DFT results

an O vacancy near the interface of orthorhombic Hf0.5Zr0.5O2(100) on amorphous Al2O3 (1.3 Å into the amorphous Al2O3 from interface 1, at a site bonded to 3 Al) was studied in HSE06 hybrid DFT (remark: one site in one model; a metastable level; includes a wider rearrangement of the stack; not converged with the cell's size; a lower structure may be missing; this method missed its lab check; includes rebonding), where its vertical trap level above E_V of orthorhombic Hf₀.₅Zr₀.₅O₂ for charge +1 to +2 equals 1.64 eV, its lattice relaxation energy following the vertical +1 → +2 transition equals 2.77 eV and its configuration-coordinate difference ΔQ between the +2 and +1 charge states equals 17.4 amu^½ Å.
interstitial O near the orthorhombic Hf₀.₅Zr₀.₅O₂(100)/amorphous SiO₂ interface (1.2 Å from interface 1 on the a-SiO₂ side, q = +2: 1 O + 1 Si neighbours, q = -2: 1 Hf + 1 Si neighbours) was studied in HSE06 hybrid DFT (remark: one site in one model; a metastable level; not converged with the cell's size; this method missed its lab check; includes rebonding), where its vertical trap level above E_V of orthorhombic Hf₀.₅Zr₀.₅O₂ for charge -1 to -2 equals 5.51 eV, its lattice relaxation energy following the vertical -1 → -2 transition equals 3.55 eV, its vertical trap level above E_V of orthorhombic Hf₀.₅Zr₀.₅O₂ for charge -2 to -1 equals 0.26 eV, its lattice relaxation energy following the vertical -2 → -1 transition equals 1.70 eV and its configuration-coordinate difference ΔQ between the -1 and -2 charge states equals 19.8 amu^½ Å.